Q: What does r²SCAN on HSE06 geometries give for a defect pair of a zirconium-on-hafnium substitution and a tantalum-on-hafnium substitution in baddeleyite-type HfO$_{2}$ (charge 0, spin 1/2, about C1 symmetry, nucleus: Zr with 7 O at 2.04 to 2.28 Å, part of the defect, 3.4 Å from the atom with the most spin)?
A: The site spin magnetisation (Voronoi-cell integration) is 0.029 electrons.

Task: estimate the DD-PBE0 on HSE06 geometries result for a platinum-on-aluminum substitution in wurtzite AlN [P6$_{3}$mc, no. 186] (charge +1, spin 1, about C3v symmetry, nucleus: Pt with 4 N at 2.03 to 2.05 Å, part of the defect and with the most spin).
Answer: site spin magnetisation (Voronoi-cell integration) 0.899 electrons

Task: estimate the DD-PBE0 on HSE06 geometries result for Mo on Zr's site in monoclinic ZrO2 [P21/c] (charge -1, spin 3/2, about C1 symmetry, nucleus: Zr with 7 O at 2.06 to 2.27 Å, 3.18 Å from the atom with the most spin).
Answer: site spin magnetisation (Voronoi-cell integration) 0.004 electrons

Task: estimate the r²SCAN on HSE06 geometries result for P on Si's site next to a vacancy of Zr in ZrSiO4 [I41/amd] (charge 0, spin 1/2, about C1 symmetry, nucleus: Si with 4 O at 1.63 Å, 3.46 Å from the atom with the most spin) (remark: this charge is never the stable one).
Answer: site spin magnetisation (Voronoi-cell integration) 0.000 electrons

Q: What does DD-PBE0 on HSE06 geometries give for a defect pair of a zirconium-on-silicon substitution and a sulfur-on-oxygen substitution in α-quartz SiO$_{2}$ [P3$_{2}$21, no. 154] (charge +1, spin 1/2, about C1 symmetry, nucleus: Si with 3 O at 1.60 Å and 1 S at 2.13 Å, 2.13 Å from the atom with the most spin)?
A: The site spin magnetisation (Voronoi-cell integration) is 0.009 electrons.

Task: estimate the DD-PBE0 on HSE06 geometries result for Hf on Ga's site in zinc-blende GaAs [F-43m] (charge 0, spin 1/2, about D2 symmetry, nucleus: Hf with 4 As at 2.58 to 2.59 Å, part of the defect and with the most spin).
Answer: site spin magnetisation (Voronoi-cell integration) 0.576 electrons

Q: What does r²SCAN on HSE06 geometries give for Pt on In's site in zinc-blende InP [F-43m] (charge +1, spin 1, about Cs symmetry, nucleus: In with 4 P at 2.55 to 2.59 Å, 4.18 Å from the atom with the most spin, mean of 2 alike) (remark: the ground state is unsure)?
A: The site spin magnetisation (Voronoi-cell integration) is 0.022 electrons.

Task: estimate the DD-PBE0 on HSE06 geometries result for a tin-vacancy complex in diamond (C) (charge +1, spin 1/2, about C2h symmetry, nucleus: Sn with 6 C at 2.09 to 2.10 Å, part of the defect, 2.09 Å from the atom with the most spin).
Answer: site spin magnetisation (Voronoi-cell integration) 0.003 electrons

Task: estimate the r²SCAN on HSE06 geometries result for Al on Si's site next to Be on Si's site in 4H-SiC [P63mc] (4H polytype, charge 0, spin 1/2, on the hexagonal site of Si and the quasi-cubic site of Si, about Cs symmetry, nucleus: C with 3 Si at 1.86 to 1.87 Å and 1 Be at 2.10 Å, with the most spin, mean of 2 alike) (remark: the ground state is unsure; may be spin-contaminated).
Answer: site spin magnetisation (Voronoi-cell integration) 0.317 electrons

Q: What does DD-PBE0 on HSE06 geometries give for a manganese-on-hafnium substitution in zircon-type HfSiO$_{4}$ (charge -1, spin 2, about C2v symmetry, nucleus: Si with 4 O at 1.63 to 1.64 Å, 3.62 Å from the atom with the most spin, mean of 2 alike)?
A: The site spin magnetisation (Voronoi-cell integration) is 0.003 electrons.

Task: estimate the PBEsol on HSE06 geometries result for Fe on Ga's site next to S on O's site in β-Ga2O3 [C2/m] (charge +2, spin 5/2, on the O site with 3 Ga at a mean 1.91 Å and the Ga site with 6 O at a mean 2.00 Å, about C1 symmetry, nucleus: Ga with 4 O at 1.84 to 1.86 Å, 3.37 Å from the atom with the most spin).
Answer: site spin magnetisation (Voronoi-cell integration) 0.011 electrons

Task: estimate the hybrid DFT (HSE06) result for a defect pair of an oxygen-on-nitrogen substitution and a hafnium-on-silicon substitution in β-Si$_{3}$N$_{4}$ (charge 0, spin 1/2, on the N site with 3 Si at a mean 1.73 Å, about Cs symmetry, nucleus: Si with 1 O at 1.70 Å and 3 N at 1.70 to 1.75 Å, 2.96 Å from the atom with the most spin) (remark: this charge is never the stable one).
Answer: site spin magnetisation (Voronoi-cell integration) 0.015 electrons, integrated s spin density inside the atomic PAW sphere 0.001 electrons, atomic p spin population ρ$_{p}$ (PAW sphere) 0.001 electrons and atomic d spin population ρ$_{d}$ (PAW sphere) 0.005 electrons

Task: estimate the r²SCAN on HSE06 geometries result for C on O's site next to Y on Zr's site in HfZrO4 [Pc] (polar orthorhombic phase, Hf and Zr in alternate (001) planes, charge +2, spin 1/2, on the O site with 2 Hf and 2 Zr at a mean 2.19 Å, about C1 symmetry, nucleus: Hf with 6 O at 2.02 to 2.30 Å and 1 C at 2.26 Å, 2.26 Å from the atom with the most spin).
Answer: site spin magnetisation (Voronoi-cell integration) 0.075 electrons

Q: What does r²SCAN on HSE06 geometries give for Pd on Ga's site in zinc-blende GaP [F-43m] (charge 0, spin 3/2, about Td symmetry, nucleus: P with 4 Ga at 2.36 to 2.37 Å, 5.94 Å from the atom with the most spin, mean of 12 alike) (remark: the ground state is unsure)?
A: The site spin magnetisation (Voronoi-cell integration) is 0.033 electrons.

Task: estimate the hybrid DFT (HSE06) result for a defect pair of a zinc-on-tin substitution and a gallium-on-tin substitution in rutile SnO$_{2}$ (charge -2, spin 1/2, about Cs symmetry, nucleus: Sn with 6 O at 1.99 to 2.11 Å, 3.71 Å from the atom with the most spin).
Answer: site spin magnetisation (Voronoi-cell integration) 0.000 electrons

Task: estimate the r²SCAN on HSE06 geometries result for a defect pair of a zirconium-on-lanthanum substitution and a fluorine-on-oxygen substitution in hexagonal La$_{2}$O$_{3}$ [P-3m1, no. 164] (charge -1, spin 1/2, on the O site with 6 La at a mean 2.73 Å, about C1 symmetry, nucleus: La with 7 O at 2.31 to 2.78 Å, 6.68 Å from the atom with the most spin) (remark: the cell is far too small for this state).
Answer: site spin magnetisation (Voronoi-cell integration) 0.005 electrons

Task: estimate the DD-PBE0 on HSE06 geometries result for a defect pair of substitutional tellurium and substitutional sulfur in diamond cubic Si (charge +1, spin 1/2, about Cs symmetry, nucleus: Si with 4 Si at 2.35 to 2.37 Å, 3.75 Å from the atom with the most spin, mean of 2 alike) (remark: probably depends on the cell's size; sensitive to the k-mesh).
Answer: site spin magnetisation (Voronoi-cell integration) 0.013 electrons

Q: What does r²SCAN on HSE06 geometries give for a defect pair of substitutional nitrogen and substitutional carbon in diamond-cubic Ge (at the measured lattice, charge 0, spin 1/2, about C3v symmetry, nucleus: Ge with 4 Ge at 2.44 to 2.47 Å, 3.54 Å from the atom with the most spin, mean of 3 alike)?
A: The site spin magnetisation (Voronoi-cell integration) is 0.042 electrons.

Q: What does PBEsol on HSE06 geometries give for a defect pair of a fluorine-on-oxygen substitution and a fluorine-on-oxygen substitution in alpha-quartz GeO$_{2}$ (charge +1, spin 1/2, about C1 symmetry, nucleus: F with 1 Ge at 1.79 Å, part of the defect, 2.18 Å from the atom with the most spin) (remark: this charge is never the stable one)?
A: The site spin magnetisation (Voronoi-cell integration) is 0.105 electrons.

Q: What does PBEsol on HSE06 geometries give for interstitial Co in α-Al2O3 [R-3c] (charge +2, spin 3/2, about Ci symmetry, nucleus: Co with 6 O at 1.98 to 1.99 Å and 2 Al at 2.25 Å, part of the defect and with the most spin)?
A: The site spin magnetisation (Voronoi-cell integration) is 2.422 electrons.

Q: What does PBEsol on HSE06 geometries give for a platinum-on-titanium substitution in rutile TiO$_{2}$ (charge -1, spin 1/2, about D2h symmetry, nucleus: Pt with 6 O at 2.02 to 2.08 Å, part of the defect and with the most spin)?
A: The site spin magnetisation (Voronoi-cell integration) is 0.311 electrons.

Q: What does r²SCAN on HSE06 geometries give for a bismuth-on-yttrium substitution in cubic Y$_{2}$O$_{3}$ (charge +1, spin 1/2, on the Y site with 6 O at a mean 2.28 Å, about S6 symmetry, nucleus: Y with 6 O at 2.28 to 2.30 Å, 5.31 Å from the atom with the most spin, mean of 6 alike) (remark: this charge is never the stable one)?
A: The site spin magnetisation (Voronoi-cell integration) is 0.001 electrons.